DFT results

non-crystalline InGaZnO4 formed by cooling at 270 kelvin per picosecond, Zn atom (bonded to 5 O; 2.80 Å from the defect) at interstitial H (charge +1; as a hydroxyl; nearest metals Ga at 2.5 Å, Ga at 2.6 Å, Ga at 2.7 Å, In at 2.8 Å and Zn at 2.8 Å) by LAK on r2SCAN geometries (remark: such values missed their lab check; a learned potential made the glass) => quadrupole coupling C_Q of ⁶⁷Zn 18.4 MHz